Calculated properties

DFT (PBEsol) predicts that MgNiIn [Pnma] (remark: without LO-TO splitting) has an ω_max(Γ) of 276 cm-1.
r2SCAN meta-GGA predicts that Ag2Al3 [P-3m1, no. 164] has a unit cell dimension a of 4.353 angstrom, a unit-cell parameter c of 5.379 angstrom, a theoretical density of 5.582 g/cm³, a mean NN distance of 2.586 angstrom and an avg. distance from Ag to its 11 NNs of 2.806 angstrom.
r2SCAN meta-GGA predicts that a neutral Cu interstitial in Mg2Zn3S4Te [Cm] (30-atom cell, from the pure elements) has a formation enthalpy of 1.98 eV.
optB88-vdW gives a (100) slab of Ir5Rh4 [I4/mmm, no. 139] (16.1 Å thin film) an electronic density of states near the Fermi level (within about 0.2 eV) of 1.196 states/eV per atom.
r2SCAN meta-GGA gives a (010) slab of Ag2SnSe2Te [Cmc2_1, no. 36] (7.5 Å thin film) an E_vac − E_CBM of 4.30 eV.
HSE06 hybrid DFT gives MnZrS3 [P2_1/m, no. 11] a net magnetic moment μ of 1.00 Bohr magnetons per atom.
DFT (PBEsol) gives a substitutional lanthanum impurity at the vanadium site (La_{V}) in A15 V3Au [Pm-3n, no. 223] (1 of 24 replaced) an electronic density of states near the Fermi level (within about 0.4 eV) of 1.331 states/eV per atom.
optB88-vdW gives a neutral hafnium-on-zirconium antisite (Hf_{Zr}) (site 2 of 2) in HfZr2TaSe8 [P2/m, no. 10] (24-atom cell, chemical potentials of the pure elements) (remark: doubtful: it includes the strain energy of another functional's geometry) a formation enthalpy of 0.09 eV.
r2SCAN meta-GGA gives CoRh2Se3S [R-3m, no. 166] a theoretical density of 7.127 g/cm³, a mean NN distance of 2.266 angstrom, a unit cell dimension a of 7.079 angstrom, a unit-cell parameter c of 17.19 angstrom, an avg. distance from S to its 4 NNs of 2.340 angstrom and an avg. distance from Se to its 4 NNs of 2.425 angstrom.
DFT (PBEsol) predicts that the (11-20) surface of VCo2Si3 [R3m] (5.6 Å film) has an electronic density of states near the Fermi level (within about 0.2 eV) of 0.774 states/eV per atom.
r2SCAN meta-GGA predicts that a neutral vacancy on the yttrium sublattice (V_{Y}) (next to 6 Al, 12 Ni and 2 Y) in YNi3AlB [P6/mmm, no. 191] (36 atoms/cell) has an average displacement of first-nearest-neighbor atoms away from the defect site of -0.034 angstrom and a maximum atomic displacement in the host lattice of 0.321 angstrom.
rev-vdW-DF2 predicts that the (100) surface of ZrSe2 [Pca21] (10.0 Å film) (remark: doubtful: it includes the strain energy of another functional's geometry) has a γ_surf of 0.92 J m⁻².
r2SCAN meta-GGA gives a (110) slab of Heusler ThAu2In (10.0 Å thin film) a mean NN distance of 2.989 angstrom, a film thickness measured between the outermost atomic centers of 8.027 angstrom and a closest atom–atom distance of 2.910 angstrom.
r2SCAN meta-GGA predicts that a neutral Pt-on-Hf antisite in HfPtPd2 [Cmcm] (32-atom cell) has an electronic density of states near the Fermi level (within about 0.4 eV) of 0.384 states/eV per atom.
r2SCAN meta-GGA predicts that a substitutional manganese impurity at the titanium site (Mn_{Ti}) in TiRh5 [Cmmm, no. 65] (1 of 6 replaced) has a unit cell dimension a of 3.801 angstrom, a b of 11.49 angstrom, a unit-cell parameter c of 3.810 angstrom, an average nearest-neighbor distance at the 12-coordinate dopant site of 2.701 angstrom and a volume change per atom of -0.159 %.
HSE06 hybrid DFT gives I substituting for S (site 1 of 3) in wurtzite-stannite Cu2ZnGeS4 [Pmn21] (1 in 16) a calculated widest band gap in the vicinity of the Fermi level of 0.724 eV, a calculated HOMO-LUMO gap of 0.520 eV, a total magnetization of the cell of 1 μB and a maximum site-projected spin moment of 0.187 μB. Experiment gives undoped Cu2ZnGeS4 (orthorhombic, Pmn21) a band gap of 2.1 eV.